DFT results

Q: What does r²SCAN+D3(BJ) give for Mg2VI6 (space group P-31m)?
A: The cell parameter a is 7.141 angstrom and the c lattice constant is 6.855 angstrom.

Q: What does HSE06 give for O substituting for F in AgTlGeF6 (space group P312) (5.56% O)?
A: The cell parameter a is 5.858 angstrom, the c lattice constant is 5.680 angstrom, the average distance from the dopant site to its nearest neighbor is 1.818 angstrom and the per-atom volume change ΔV/V<sub>0</sub> is -1.369 %.

Q: What does r²SCAN+rVV10 give for the molybdenum diphosphide (100) surface (space group Cmc2<sub>1</sub>) (thickness t = 9.4 Å)?
A: The WF is 4.39 eV.

Task: estimate the MS1 result for HfTa<sub>4</sub>Sb<sub>4</sub> (space group I4/m) (remark: doubtful: it includes the strain energy of another functional's geometry).
Answer: formation energy from the elements -0.20 eV/atom

Q: What does HSE06 give for the (11-20) surface of Bi2Sb2Te3 (space group R-3m) (6.6 Å film)?
A: The theoretical band gap is 0.00 eV.

Q: What does MS-PBEl give for the SrNbIr (100) surface (space group P4/nmm) (thickness t = 4.5 Å)?
A: The DOS within ~0.2 eV of E<sub>F</sub> is 1.350 states/eV per atom.

Task: estimate the mTASK result for a Co-for-Fe substitution (Co<sub>Fe</sub>) in linzhiite (iron disilicide) (with 12.5% cobalt) (remark: doubtful).
Answer: DOS within ~0.4 eV of E<sub>F</sub> 0.251 states/eV per atom, degree of spin polarisation around E<sub>F</sub> 37.71 %, net spin magnetisation per cell 1.867 μ_B and max. atomic spin moment m<sub>s</sub> 0.738 μ_B

Q: What does HSE06 give for the (101) surface of AuAlS2 (space group P42/m) (12.5 Å film)?
A: The surface energy σ is 0.36 J/m².